According to rSCAN, ZnAgGaPt (P4mm, No. 99) (remark: doubtful) has a Fermi velocity averaged over the Fermi surface of 9.321 10⁵ m/s. At the DFT-HSE06 level, NiCuP (F4̄3m, No. 216) shows a theoretical Eg of 0.00 eV. According to DFT-HSE06, Zr₄CN (Cmmm, No. 65) has a bulk modulus of 182 GPa. At the DFT-PBEsol level, Cu₂PdFe (P4mm, No. 99) shows a DOS near EF (about ±0.2 eV) of 0.604 states/eV per atom, a Fermi velocity averaged over the Fermi surface of 4.313 10⁵ m/s, a near-EF spin polarization of -43.01 % and a largest atomic spin magnetic moment of 2.747 μ_B.